{"compound": "V2AlC", "space_group": "P6_3/mmc", "system": "vacancy-mediated chromium diffusion, Al-site substitutional–vacancy pair, vacancy also on the Al site", "method": "r²SCAN", "local magnetic moment on Cr in the most stable configuration [Bohr magnetons]": 2.87, "defect relaxation volume in the ground state [Å³]": 0.0, "shortest Cr–V interatomic distance in the most stable configuration [angstrom]": 2.72, "shortest Cr–Al interatomic distance in the most stable configuration [angstrom]": 2.83}
{"compound": "Ta2N", "space_group": "P-31m", "system": "vacancy-mediated chromium diffusion, Ta-site substitutional–vacancy pair, vacancy also on the Ta site", "method": "optB86b-vdW on r2SCAN geometries", "local magnetic moment on Cr in the transition state [Bohr magnetons]": 0}